formula; theory; result
Fm-3m CaO(100) on I-42d SiO2(001); r²SCAN+rVV10; closest atomic contact across the interface 1.71 angstrom
Pm-3m Pd3Sn (100)/I-42d CuAlTe2 (001) interface; r²SCAN+rVV10; closest atomic contact across the interface 2.42 angstrom
Fm-3m HfN(100) on P42/mnm MgF2(100); r²SCAN+rVV10; "closest atomic contact across the interface 2.12 angstrom; interface dipole Δ -1.42 eV"
P-6m2 TaN(10-10) on Fm-3m MgO(100), fit 2; r²SCAN+rVV10; "closest atomic contact across the interface 2.75 angstrom; interface dipole Δ 0.328 eV"